At the r²SCAN level, GaHfBO5 in P-1 shows a cell volume per atom of 10 Å³/atom. According to PBEsol+DMFT at 600 K, paramagnetic, MnNbN in P4/nmm, No. 129 (double counting: following, bands: pbesol, kelvin: 600) has an E_g (DMFT, paramagnetic) of 0.0 eV, a DMFT mass enhancement of 3.86, a γ_DMFT per f.u. of 44.4 mJ/(mol K²), a long-time μ_loc (DMFT) of 1.73 μB and an instantaneous local moment from dynamical mean-field theory of 2.57 μB.